DFT results

monoclinic ZrSnO4 [C2], +1% (001) biaxial strain; r2SCAN; energy relative to the unstrained cell: -0.038 meV/atom; mean in-plane stress, positive in tension: 0.198 GPa